Computed values

1. amorphous oxide of In and Ga in the atomic ratio 3:1, In atom (with a share of the trapped electrons; neighbours O at 2.18, 2.24, 2.29 and 2.33 Å; nearest metal In at 3.00 Å; 2.67 Å from the defect) at an O vacancy holding one H (charge -1; as H on metal; the missing O was bonded to 3 In and 1 Ga; nearest metals In at 2.1 Å, In at 2.2 Å, Ga at 2.5 Å, In at 2.7 Å and In at 3.6 Å): LAK ΔSCF on r2SCAN geometries (remark: not checked against measurements; a learned potential made the glass; it may ionize in a larger cell; metals trap two of the electrons, and in HSE06 such forms are almost never as stable as charge +1; without the cell's charged background, about 0.2 eV higher per unit of positive charge) In 3d binding energy relative to the average for indium in the defect-free film -0.66 eV
2. amorphous In-Ga-Zn oxide (In:Ga:Zn = 2:3:1), metal atom (of those within 4 Å) whose 1s level changes most at interstitial H (charge +1): LAK ΔSCF on r2SCAN geometries (remark: not checked against measurements; a learned potential made the glass; without the cell's charged background, about 0.2 eV higher per unit of positive charge; some sites aren't minima in HSE06; some sites include a lasting rearrangement of the glass) average In 3d chemical shift at 12 indium sites from the mean indium binding energy in the defect-free film 0.16 eV, min. ΔBE(In 3d) (12 In sites, vs. mean In BE of the defect-free film) -0.21 eV, In 3d core-level binding energy shift relative to the In average in the defect-free film (maximum over 12 sites where the atom is In) 0.70 eV, site-averaged In 3d CLS in 5-fold oxygen coordination (3 sites, site BE minus mean In BE in the defect-free film) 0.34 eV, site-averaged In 3d CLS in 6-fold oxygen coordination (8 sites, site BE minus mean In BE in the defect-free film) 0.10 eV
3. a-In–Ga–Zn–O with cation ratio In:Ga:Zn = 2:1:3, In atom (with a share of the trapped electrons; neighbours O at 2.06, 2.19, 2.30 and 2.64 Å; nearest metal In at 2.73 Å; 1.56 Å from the defect) at an O vacancy with one H 2.2 Å away (charge -1; as H on metal; the missing O was bonded to 1 Ga and 2 Zn; the metals nearest to the vacant site are In at 1.6 Å, In at 1.8 Å, Ga at 2.5 Å, Zn at 2.6 Å and Zn at 3.2 Å): HSE06 ΔSCF on r2SCAN geometries (remark: not checked against measurements; a learned potential made the glass; the structure isn't a minimum in HSE06; metals trap two of the electrons, and in HSE06 such forms are almost never as stable as charge +1; includes a lasting rearrangement of the glass; without the cell's charged background, about 0.2 eV higher per unit of positive charge) In 3d binding energy relative to the average for indium in the defect-free film -0.10 eV
4. a-In–Ga–Zn–O with cation ratio In:Ga:Zn = 1:1:2, In atom (with a share of the trapped electrons; neighbours O at 2.12, 2.16, 2.30 and 2.32 Å; nearest metal Ga at 2.66 Å; 1.63 Å from the defect) at an O vacancy holding one H (charge -1; as H on metal; the missing O was bonded to 1 In, 1 Ga and 2 Zn; nearest metals In at 1.6 Å, Ga at 1.6 Å, Zn at 2.5 Å, Ga at 2.9 Å and Zn at 2.9 Å): r2SCAN ΔSCF (remark: not checked against measurements; a learned potential made the glass; metals trap two of the electrons, and in HSE06 such forms are almost never as stable as charge +1; without the cell's charged background, about 0.2 eV higher per unit of positive charge) In 3d binding energy relative to the average for indium in the defect-free film -0.41 eV
5. amorphous In-Ga-Zn oxide (In:Ga:Zn = 10:1:1), In atom (neighbours O at 2.05, 2.09, 2.14, 2.18, 2.23 and 2.26 Å; nearest metal In at 3.06 Å; 2.78 Å from the defect) at interstitial H (charge +1; as a hydroxyl; nearest metals Zn at 2.5 Å, In at 2.7 Å, In at 2.8 Å, In at 2.8 Å and In at 3.4 Å): LAK ΔSCF on r2SCAN geometries (remark: not checked against measurements; a learned potential made the glass; without the cell's charged background, about 0.2 eV higher per unit of positive charge) In 3d binding energy relative to the average for indium in the defect-free film -0.37 eV
6. a-HfO2/a-In3GaZn2O8 stack, In atom (bonded to 5 O at 2.05 to 2.32 Å and 1 H at 2.13 Å; bonded to the added H; 3.3 Å into the amorphous In3GaZn2O8 from the interface) at an O vacancy with added 2 H (charge +2; 1.3 Å into the amorphous In3GaZn2O8 from the interface) in a stack: PBEsol ΔSCF on HSE06 geometries (remark: atoms' shifts narrowly missed their lab check; one small model of the interface) EB(In 3d, with defect) − EB(In 3d, same atom without defect) 0.43 eV, In 3d binding-energy shift excluding final-state screening, vs. the same atom with no defect 0.51 eV, final-state relaxation contribution to the In 3d BE shift vs. the same atom with no defect -0.08 eV
7. amorphous In-Ga-Zn oxide (In:Ga:Zn = 1:3:2), In atom (with a share of the trapped electrons; neighbours O at 2.23, 2.24, 2.25, 2.25 and 2.46 Å; nearest metal Ga at 2.57 Å; 3.62 Å from the defect) at interstitial H (charge -1; as a hydroxyl; nearest metals Ga at 2.3 Å, Zn at 2.4 Å, Zn at 2.7 Å, In at 2.8 Å and Ga at 2.8 Å): r2SCAN ΔSCF (remark: not checked against measurements; a learned potential made the glass; metals trap two of the electrons, and in HSE06 such forms are almost never as stable as charge +1; includes a lasting rearrangement of the glass; without the cell's charged background, about 0.2 eV higher per unit of positive charge) In 3d binding energy relative to the average for indium in the defect-free film 0.03 eV
8. a-Al2O3/a-In3GaZn2O8 stack, In atom (bonded to 5 O at 2.00 to 2.36 Å; 2.2 Å from the defect's centre; 0.2 Å into the amorphous Al2O3 from the interface) at an O vacancy (charge +2; 1.1 Å into the amorphous In3GaZn2O8 from the interface) in a stack: PBEsol ΔSCF on HSE06 geometries (remark: atoms' shifts narrowly missed their lab check; one small model of the interface; includes a wider rearrangement of the stack; includes this model's interface dipole) In 3d BE shift (reference: mean peak position inside the amorphous In3GaZn2O8, defect absent) 0.92 eV, initial-state component of the In 3d binding-energy shift, referenced to the average peak position inside the pristine a-In3GaZn2O8 0.80 eV, final-state shift ΔEFS(In 3d) vs. the mean line inside a-In3GaZn2O8 without the defect 0.12 eV
9. amorphous oxide of In and Zn in the atomic ratio 2:1, In atom (with a share of the trapped electrons; neighbours O at 2.07, 2.11 and 2.15 Å; nearest metal In at 2.94 Å; 3.76 Å from the defect) at an O vacancy holding one H (charge -1; as H on metal; the missing O was bonded to 3 In and 1 Zn; nearest metals In at 1.8 Å, In at 2.3 Å, Zn at 2.7 Å, In at 3.7 Å and In at 3.8 Å): HSE06 ΔSCF on r2SCAN geometries (remark: not checked against measurements; a learned potential made the glass; it may ionize in a larger cell; metals trap two of the electrons, and in HSE06 such forms are almost never as stable as charge +1; without the cell's charged background, about 0.2 eV higher per unit of positive charge) In 3d binding energy relative to the average for indium in the defect-free film -0.69 eV
10. CuAu-I ordered In0.5Ga0.5As (space group P-4m2, No. 115), substitutional Hg on the Ga site (Hg(Ga)), In and Ga in alternate (001) planes (the real alloy is mostly random), charge -1, atom: In with 4 As at 2.59 to 2.64 Å, 4.2 Å from the defect: PBEsol ΔSCF on r2SCAN geometries (remark: such values missed their lab check, which had only other elements; one k-point can split like atoms by about 0.3 eV) In 3d core-level binding energy shift from the defect-free crystal -0.25 eV
11. amorphous InGaZnO4 of low density (5.24 g/cm³), In atom (with a share of the trapped electrons; neighbours O at 2.10, 2.17, 2.20, 2.24 and 2.32 Å; nearest metal In at 2.86 Å; 1.98 Å from the defect) at an O vacancy with one H 2.6 Å away (charge -1; as H on metal; the missing O was bonded to 2 In and 2 Zn; the metals nearest to the vacant site are In at 1.6 Å, In at 2.0 Å, Zn at 2.2 Å, Zn at 2.3 Å and Ga at 3.4 Å): r2SCAN ΔSCF (remark: not checked against measurements; a learned potential made the glass; metals trap two of the electrons, and in HSE06 such forms are almost never as stable as charge +1; without the cell's charged background, about 0.2 eV higher per unit of positive charge) In 3d binding energy relative to the average for indium in the defect-free film -0.68 eV
12. amorphous In-Zn oxide (In:Zn = 1:3), In atom (with a share of the trapped electrons; neighbours O at 2.20, 2.28, 2.29 and 2.31 Å; nearest metal Zn at 2.73 Å; 1.7 Å from the defect) at an O vacancy with one H 3.4 Å away (charge -1; as H on metal; the missing O was bonded to 3 In and 1 Zn; the metals nearest to the vacant site are In at 1.7 Å, Zn at 2.0 Å, Zn at 2.2 Å, Zn at 2.7 Å and Zn at 3.0 Å): r2SCAN ΔSCF (remark: not checked against measurements; a learned potential made the glass; it may ionize in a larger cell; metals trap two of the electrons, and in HSE06 such forms are almost never as stable as charge +1; without the cell's charged background, about 0.2 eV higher per unit of positive charge) In 3d binding energy relative to the average for indium in the defect-free film -0.30 eV
13. a-In–Ga–Zn–O with cation ratio In:Ga:Zn = 3:2:1, In atom (with a share of the trapped electrons; neighbours O at 2.21, 2.26, 2.34 and 2.54 Å; nearest metal Ga at 3.19 Å; 1.75 Å from the defect) at an O vacancy (charge 0; the missing O was bonded to 1 In, 1 Ga and 1 Zn; nearest metals In at 1.8 Å, Ga at 2.5 Å, Zn at 2.6 Å, Zn at 2.7 Å and In at 3.3 Å): LAK ΔSCF on r2SCAN geometries (remark: not checked against measurements; a learned potential made the glass; it may ionize in a larger cell) In 3d binding energy relative to the average for indium in the defect-free film -0.88 eV
14. a-In–Ga–Zn–O with cation ratio In:Ga:Zn = 5:1:3, In atom (with a share of the trapped electrons; neighbours O at 2.19, 2.20 and 2.21 Å; nearest metal Zn at 2.75 Å; 4.07 Å from the defect) at interstitial H (charge -1; as a hydroxyl; nearest metals Zn at 2.6 Å, In at 2.6 Å, Ga at 2.6 Å, Zn at 2.6 Å and Ga at 2.7 Å): r2SCAN ΔSCF (remark: not checked against measurements; a learned potential made the glass; it may ionize in a larger cell; metals trap two of the electrons, and in HSE06 such forms are almost never as stable as charge +1; includes a lasting rearrangement of the glass; without the cell's charged background, about 0.2 eV higher per unit of positive charge) In 3d binding energy relative to the average for indium in the defect-free film -0.38 eV
15. InP, complex of substitutional O on the P site and a P-on-In antisite (O(P)–P(In)), charge +3, atom: In with 3 P at 2.50 to 2.51 Å, 2.9 Å from the defect: r2SCAN ΔSCF (remark: such values missed their lab check, which had only other elements; one k-point can split like atoms by about 0.3 eV) In 3d core-level binding energy shift from the defect-free crystal 1.17 eV, initial-state contribution to the In 3d core-level shift relative to the perfect crystal 1.19 eV, final-state contribution to the In 3d core-level shift relative to the perfect crystal -0.02 eV
16. amorphous In-Zn oxide (In:Zn = 1:2), In atom (with a share of the trapped electrons; neighbours O at 2.06, 2.07, 2.23 and 2.27 Å; nearest metal In at 2.66 Å; 2.91 Å from the defect) at interstitial H (charge -1; as a hydroxyl; nearest metals Zn at 2.4 Å, Zn at 2.5 Å, In at 2.9 Å, Zn at 3.0 Å and In at 3.1 Å): r2SCAN ΔSCF (remark: not checked against measurements; a learned potential made the glass; it may ionize in a larger cell; metals trap two of the electrons, and in HSE06 such forms are almost never as stable as charge +1; includes a lasting rearrangement of the glass; without the cell's charged background, about 0.2 eV higher per unit of positive charge) In 3d binding energy relative to the average for indium in the defect-free film -0.39 eV